Calculated properties

## MoSi2O6 (C2/c)
r2SCAN+U results
total magnetic moment per atom: 0.22 μB per atom

## CoPO3F·3H2O (P-1)
r2SCAN+U+rVV10 results
total magnetic moment per atom: 0.00 μB per atom

## Ba4Y2Cu5FeO14 (Cmmm)
r²SCAN results
total magnetic moment per atom: 0.00 μB per atom

## α-Sr2VO4
r²SCAN results
total magnetic moment per atom: 0.14 μB per atom

## InVI4 (C2/m)
r2SCAN+U+rVV10 results
total magnetic moment per atom: 0.38 μB per atom

## La4Co3MnO12 (P-1)
r²SCAN results
total magnetic moment per atom: 0.50 μB per atom

## Ba2RhGe (R3m)
r2SCAN+rVV10 results
total magnetic moment per atom: 0.00 μB per atom

## schreibersite (Fe3P)
r²SCAN results
total magnetic moment per atom: 1.74 μB per atom
measured: saturation moment per atom 1.38 μB

## CoSeO3·H2O (P2_1/c)
r2SCAN+U+rVV10 results
total magnetic moment per atom: 0.00 μB per atom

## U2SbN2 (I4/mmm)
r²SCAN results
total magnetic moment per atom: 0.60 μB per atom

## AgAl4Se7 (Pmn2_1)
r2SCAN+rVV10 results
total magnetic moment per atom: 0.08 μB per atom

## LiBa2OsO6 (Fm-3m)
r²SCAN results
total magnetic moment per atom: 0.10 μB per atom

## PdAu2F8 (P2_1/c)
r²SCAN results
total magnetic moment per atom: 0.00 μB per atom

## AlV2O4 (I4_1/amd)
r²SCAN results
total magnetic moment per atom: 0.00 μB per atom

## Ag3PdBr8 (R-3m)
r2SCAN+rVV10 results
total magnetic moment per atom: 0.14 μB per atom

## spinel CoCr2O4
r2SCAN+U results
total magnetic moment per atom: 0.43 μB per atom
measured: saturation moment per atom 0.0257 μB (spinel)